Task: estimate the r2SCAN+rVV10 result for InOF(101) covered by Ru(10-11).
Answer: shortest interatomic distance across the interface 2.08 Å and potential step due to the interface dipole -0.271 eV

Task: estimate the r2SCAN result for CaHf3N4 (R-3m).
Answer: total magnetic moment per atom 0.00 μB/atom

Q: What does r2SCAN give for Zn7Be5P8 (P-4m2, #115)?
A: The ΔE_f is -0.26 eV per atom.

Q: What does r2SCAN give for PtNdSi (I41md, #109) (remark: 4f moments left out)?
A: The total magnetic moment per atom is 0.00 μB/atom.

Q: What does a dielectric-dependent hybrid with spin–orbit coupling give for the junction between β-(AlxIn1−x)2O3 (x = 0.75) and β-(AlxGa1−x)2O3 (x = 0.75) grown on β-Al0.5Ga1.5O3(−201) (remark: this method failed a lab check: barrier for holes)?
A: The valence band offset ΔE_v (positive if lower in β-Al1.5Ga0.5O3) is 0.408 eV.

Task: estimate the r2SCAN+rVV10 with HSE06 band edges result for the CdBr2(0001) [4H polytype]/NiCl2(0001) heterointerface.
Answer: valence band offset ΔE_v (positive if lower in NiCl2) 0.349 eV and conduction band offset ΔE_c (positive if lower in NiCl2) 0.00290 eV

Task: estimate the r2SCAN+rVV10 result for Hf3N2 (Immm, #71).
Answer: bulk modulus 219 GPa

Q: What does r2SCAN with HSE06 band edges give for Sb3Ba on an a-SiO2 substrate (remark: a learned potential made the glass; doubtful)?
A: The barrier height Φ_Bp is 6.03 eV.

In experiments on CrB2 (P6/mmm), the density is 5.2 g/cm³.
Q: What does r2SCAN give for CrB2 (R-3m)?
A: The mass density is 5.26 g/cm3, the energy relative to the most stable decomposition products is 13 meV/atom, the crystal binding energy relative to isolated atoms is 5.63 eV per atom and the electronic DOS g(E_F) is 0.33 per eV per atom.

Q: What does r2SCAN+rVV10 give for Pm-3m NdCd(111) on P42/mnm ZnF2(101), fit 2 (remark: this method failed a lab check: work of separation)?
A: The work per unit area to separate the interface into two free surfaces is 3.09 J/m².

Q: What does r2SCAN+rVV10 with HSE06 band edges give for In(101) deposited on K3Sb(0001) (remark: this method failed a lab check: a barrier's change between two metals on one substrate)?
A: The barrier height Φ_Bn is -0.112 eV and the barrier height Φ_Bp is 0.980 eV.

Task: estimate the r2SCAN+rVV10 result for hexagonal MoTe2(0001) covered by TiO2(100) [P42/mnm].
Answer: work per unit area to separate the interface into two free surfaces 0.306 J/m², shortest interatomic distance across the interface 3.29 Å and potential step due to the interface dipole 0.398 eV

Task: estimate the r2SCAN+rVV10 result for BAs(111)A covered by Ac(111), lattice match 2 (remark: this method failed a lab check: work of separation).
Answer: work per unit area to separate the interface into two free surfaces 3.36 J/m²

Q: What does r2SCAN+rVV10 with HSE06 band edges give for the BiOCl(001)/BaTe(100) heterointerface?
A: The valence band offset ΔE_v (positive if lower in BaTe) is -3.58 eV and the conduction band offset ΔE_c (positive if lower in BaTe) is -2.26 eV.

Task: estimate the r2SCAN with HSE06 band edges result for Ru on AlGaAs2(110) (remark: this method failed a lab check: a barrier's change between two contacts on one III–V crystal; this method failed a lab check: a barrier's change between two nitrides or other such compounds on Si or Ge).
Answer: barrier height Φ_Bn 0.577 eV and barrier height Φ_Bp 1.16 eV

Q: What does HSE06 give for inverse spinel zinc orthostannate (P4122, #91)?
A: The calculated minimum direct energy gap is 3.26 eV.